Computed values

layered hexagonal phase of BeO with a zinc cation fraction of 25%, constrained to stay flat, σ = 0, single SQS configuration, Be36Zn12O48 | r2SCAN+rVV10 | mean Bader charge of Be 1.76 e | mean Bader charge of Zn 1.30 e | mean Bader charge of O -1.65 e